Computed values

## Sb substituting for Si at the coincidence interface of tetragonal MoSi2(110) with O-terminated α-quartz SiO2(0001), one solute atom per 1.59 nm², matched at 9:7 surface cells, rotated by 19°, SiO2 strained by 4.4% and 4%
r²SCAN results
remark: not checked against measurements; an idealized interface, with no sites tried inside the SiO2; the partner has distorted
segregation energy from a substitutional site in bulk MoSi2 (negative if bound) (most stable site): -1.87 eV

## copper substituted on an Mo site at the coincidence interface of tetragonal MoSi2(110) with Si-terminated 3C-polytype SiC(111), substituting on the most compressed Mo site, one solute atom per 0.71 nm², matched at 4:9 surface cells, rotated by 0.1°, SiC strained by -2% and -2.3%
r²SCAN results
remark: not checked against measurements; an idealized interface, with no sites tried inside the SiC
segregation energy from a substitutional site in bulk MoSi2 (negative if bound): -0.09 eV